DFT results

crystal & symmetry & theory & net magnetization [μB per atom] \\
\hline
LiTiPd6 & Fm-3m & r2SCAN & 0.00 \\